DFT results

* gaspéite (NiCO₃), +1% uniaxial deformation along [11-20]: r2SCAN meta-GGA mean transverse strain ε_trans -0.319 %
* stannite Cu₂HgGeS₄, +1.5% uniaxial deformation along [110]: r2SCAN meta-GGA mean transverse strain ε_trans -0.487 %
* Zr₃GeO₈ (#121), -2% uniaxial deformation along [110]: GGA-PBE mean transverse strain ε_trans 0.686 %
* cadmium manganese selenide (CdMnSe₂) (#166), -0.75% uniaxial deformation along [0001]: GGA-PBE mean transverse strain ε_trans 0.245 %
* CoCu intermetallic (#187), -1.6% uniaxial deformation along [11-20]: GGA-PBEsol (remark: doubtful) mean transverse strain ε_trans 0.525 %
* lutetium gallium oxide (LuGaO₃) (#194), -1.2% uniaxial deformation along [1-100]: GGA-PBEsol mean transverse strain ε_trans 0.410 %
* yttrium scandium indium nitride (YSc₂In₂N₅) (#160), +1.5% uniaxial deformation along [1-100]: GGA-PBE mean transverse strain ε_trans -0.319 %
* zirconium nickel silicide (ZrNi₆Si₆) (#191), +1.5% uniaxial deformation along [0001]: r2SCAN meta-GGA mean transverse strain ε_trans -0.394 %
* LiNO3 (R-3c), +0.75% uniaxial strain along [11-20]: GGA-PBEsol mean transverse strain ε_trans -0.161 %
* Sc₂Ge₂Te₅ (#164), +1% uniaxial deformation along [11-20]: rev-vdW-DF2 mean transverse strain ε_trans -0.253 %
* In3GaTe2Se2 (P3m1), +1% uniaxial strain along [1-100]: r2SCAN+D3(BJ) mean transverse strain ε_trans -0.254 %
* lanthanum yttrium aluminum oxide (LaYAl₂O₆) (#121), -1.2% uniaxial deformation along [110]: GGA-PBEsol mean transverse strain ε_trans 0.325 %
* Co₂HfGa₂ intermetallic (#139), -1% uniaxial deformation along [001]: GGA-PBEsol mean transverse strain ε_trans 0.392 %
* hafnium zirconium oxide (HfZr₃O₈) (#115), -1% uniaxial deformation along [001]: GGA-PBE mean transverse strain ε_trans 0.098 %
* yttrium nickel boride (YNi₄B) (#191), +3% uniaxial deformation along [11-20]: GGA-PBEsol mean transverse strain ε_trans -0.763 %
* zirconium titanium oxide (ZrTi₃O₈) (#115), -3% uniaxial deformation along [001]: GGA-PBE mean transverse strain ε_trans 0.908 %
* tetragonal ZnF₂, -1.5% uniaxial deformation along [001]: GGA-PBE mean transverse strain ε_trans 0.635 %
* V2W3N5 (P-6m2), +2.4% uniaxial strain along [0001]: GGA-PBE mean transverse strain ε_trans -0.505 %
* SnSiGe₂ (#156), +3.6% uniaxial deformation along [1-100]: GGA-PBE mean transverse strain ε_trans -0.753 %
* nickel selenide (NiSe) (#131), +3% uniaxial deformation along [001]: r2SCAN meta-GGA mean transverse strain ε_trans -1.355 %
* Ta3Nb2VN6 (P-6), +1% uniaxial strain along [0001]: GGA-PBE mean transverse strain ε_trans -0.189 %
* rhombohedral LiNbO₃ (#161), +2% uniaxial deformation along [11-20]: GGA-PBEsol mean transverse strain ε_trans -0.425 %
* niobium indium carbide (Nb₄InC₃) (#194), -1.6% uniaxial deformation along [0001]: GGA-PBEsol mean transverse strain ε_trans 0.368 %
* neodymium manganese silicide (NdMn₂Si₂) (#139), +2% uniaxial deformation along [001]: GGA-PBEsol mean transverse strain ε_trans -0.583 %